First-principles data

At the HSE12s level, a (001)-oriented surface of Li4SeO5 (space group No. 15) (15.5 Å thick film) shows a calculated energy band gap of 5.28 eV.
According to DFT-LDA, a neutral Ga-on-Al antisite (GaAl) (site 1 of 4) in Al4Ga3InP8 (space group No. 160) (48-atom supercell, referenced to the pure elements) (remark: doubtful: it includes the strain energy of another functional's geometry) has a defect formation enthalpy ΔH_f of 0.45 eV.
According to r²SCAN+rVV10, LaY2Pd9 (space group P4/mmm) has a near-Fermi-level density of states (DOS, window half-width ≈ 0.4 eV) of 0.406 states/eV per atom.
According to SevenNet-l3i5 (machine-learned potential), an Ag atom occupying a Cu lattice site (AgCu) in NiCu2AsS4 (space group No. 121) (1-in-8 replacement) has a substitution energy of 0.54 eV.
At the SCAN+rVV10 level, a (11-20)-oriented surface of CoRaO6At (space group No. 149) (10.4 Å thick film) shows an ionization energy of 5.74 eV.
According to r2SCAN meta-GGA, Na substituting for Zn in chalcopyrite ZnSiP2 (space group I-42d) (1 in 8) has a substitution energy of 2.00 eV.
According to HLE16, hafnium germanate (HfGeO4) (space group No. 125) has a median photon energy of the optical transitions of 9.009 eV.
According to r2SCAN meta-GGA, a (10-11)-oriented surface of Hf5N4 (space group No. 166) (11.0 Å thick film) (remark: doubtful: the cells may differ in a second way, such as a distortion that only some of them made, so their differences needn't come from the stated change) has a surface energy per unit area of 2.01 J m⁻².
According to GGA-PBEsol, the (100) surface of Ni3GeSe4 (space group I-42m) (8.1 Å film) has a WF of 4.70 eV.
According to HSE06 hybrid DFT, Al4NiCo2Rh (space group No. 166) has a near-Fermi-level density of states (DOS, window half-width ≈ 0.2 eV) of 0.189 states/eV per atom, a near-E_F spin polarization of 3.98 % and a largest local spin magnetic moment μ_spin of 1.363 μ_B.
According to DFT-LDA, a neutral missing Al atom (VAl) (4-fold site) in Al3MgBa2Ge4 (space group No. 115) (30-atom supercell, referenced to the pure elements) (remark: doubtful: it includes the strain energy of another functional's geometry) has a defect formation enthalpy ΔH_f of 0.00 eV.
According to GGA-PBEsol, a Co atom occupying an Al lattice site (CoAl) in 3C-aluminium nitride (1-in-27 replacement) has a total spin moment per cell of 4 μ_B and a largest local spin magnetic moment μ_spin of 2.525 μ_B.
At the HSE06 hybrid DFT level, the (110) surface of TaWGe2Si2 (space group P4/mmm) (9.3 Å film) (remark: doubtful: it includes the strain energy of another functional's geometry) shows a surface energy per unit area of 2.22 J m⁻².
According to WC, a P atom occupying a S lattice site (PS) (site 2 of 5) in Cd4MgS5 (space group No. 8) (1-in-15 replacement) (remark: doubtful) has a total spin moment per cell of 1 μ_B.
At the GGA-PBEsol level, a Nb atom occupying a Zr lattice site (NbZr) (7-fold site) in Sn4Zr5 (space group No. 193) (1-in-20 replacement) shows a near-Fermi-level density of states (DOS, window half-width ≈ 0.4 eV) of 0.562 states/eV per atom.
According to HSE06 hybrid DFT, Sr4SiGeO8 (space group No. 7) has a formation energy per atom of -2.89 eV atom⁻¹.
At the rVV10 level, a sheet of Mo2SSe3 (space group Pmc21) (2 layers) shows a cleavage energy E_cl of 0.48 J m⁻².
According to GGA-PBEsol, Ga4Pt6CaSr (space group No. 191) has a formation energy per atom of -0.87 eV atom⁻¹.
At the PET-OMat-S (machine-learned potential) level, a Sb atom occupying a Ge lattice site (SbGe) (next to 1 S and 2 Se) in Ge7S3SeTe3 (space group No. 1) (1-in-14 replacement) (remark: doubtful) shows a substitution energy of 0.53 eV.
According to WC, RhZrAs (space group No. 62) (remark: doubtful) has a near-Fermi-level density of states (DOS, window half-width ≈ 0.4 eV) of 0.316 states/eV per atom.
At the GGA-PBEsol level, a Co atom occupying a Pd lattice site (CoPd) in Zn2PdMg5 (space group No. 69) (1-in-8 replacement) shows a lattice parameter along the a axis of 9.775 angstrom, a b-axis lattice constant of 9.869 angstrom, a cell length c of 12.19 angstrom, a mean distance between the dopant and its 10 nearest neighbours of 2.827 angstrom and a relative variation of the volume per atom of -0.315 %.
At the OFR2 level, BiSn2Ga (space group No. 122) shows a calculated energy band gap of 0.00 eV.
According to r2SCAN meta-GGA, a film, in (110) orientation, of WFe5Si4 (thickness: approx. 8 Å, indexing: ordered cell, substitution: Os for outermost Fe) has a near-Fermi-level density of states (DOS, window half-width ≈ 0.2 eV) of 0.512 states/eV per atom.
According to DFT-LDA, a neutral Sn-on-Si antisite (SnSi) (next to 2 C) in GeSi3C3Sn (space group No. 5) (32 atoms/cell) has a calculated E_gap (HOMO-LUMO) of 0.158 eV.